Calculated properties

Calculations on ordered ZnS0.25Se0.5Te0.25 (Amm2) with DFT (LDA) yield a calculated widest band gap in the vicinity of the Fermi level of 0.432 eV and a calculated energy separation between the highest filled and lowest empty states of 0.432 eV.
With TM, we obtain for a sheet of ordered W0.5Mo0.5S0.5Se1.5 (P2_1/m) (2 ML) an IP of 4.97 eV.